Task: estimate the r2SCAN+rVV10 result for a surface Hf atom (bonded to 6 O, and to O of the adsorbate; 1.9 Å below the adsorbate-free surface's top heavy atom) beside reacted HCOOH (split into CHO2 (on Hf) and H (on O)) on hydroxylated m-HfO2(-111) termination (per nm²: 2.3 terminal OH, 2.3 μ-OH, 2.3 H2O) (at a coverage of 0.76/nm²) (remark: other products may be lower).
Answer: distance from Hf to its nearest bonded O neighbour 1.99 Å, d_max(Hf–O) 2.33 Å and bond length between surface Hf and adsorbate O 2.16 Å